Computed values

According to r2SCAN+rVV10, Na2ThGeSe4 in P2/m has a formation enthalpy of -1.33 eV/atom.

According to r2SCAN meta-GGA, CaNi5Cu7 in Imm2 has a formation enthalpy of -0.02 eV/atom.

At the r2SCAN meta-GGA level, LaAu4Cd2 in I4/mmm shows a formation enthalpy of -0.59 eV/atom.

According to r2SCAN meta-GGA, orthorhombic CdSr₃O₄ in Cmmm has a formation enthalpy of -2.52 eV/atom.

At the r2SCAN meta-GGA level, hexagonal FeRe₄Hf₉ in P6₃/mmc shows a formation enthalpy of -0.28 eV/atom.

At the r2SCAN meta-GGA level, tetragonal Pt₆HfMg in P4/mmm shows a formation enthalpy of -0.92 eV/atom.

According to r2SCAN meta-GGA, rhombohedral In₃Cu₈Y in R3m has a formation enthalpy of -0.16 eV/atom.

At the r2SCAN meta-GGA level, tetragonal In₅RuLa in P4/mmm shows a formation enthalpy of -0.43 eV/atom.

According to r2SCAN+rVV10, monoclinic SnSrRb₂Br₆ in P2₁/c has a formation enthalpy of -1.77 eV/atom.

At the r2SCAN meta-GGA level, V2Ru5Rh in I4/mmm shows a formation enthalpy of -0.15 eV/atom.

At the r2SCAN+rVV10 level, orthorhombic La₃ONTe₂ in Pnma shows a formation enthalpy of -2.42 eV/atom.

At the r2SCAN+U level, Ca2CoWO6 in C2/m shows a formation enthalpy of -2.61 eV/atom.